{"compound": "Pd-Au-In compound PdAuIn2", "space_group": "P4/mmm, tetragonal", "system": "Mn at the Pd position, 1 in 8", "method": "PBEsol", "remark": "doubtful", "substitutional energy [eV]": 1.77}